First-principles data

rhombohedral In4Sb3AsSn4S4 in R3m, no. 160; DFT-PBEsol; ΔEf: -0.20 eV per atom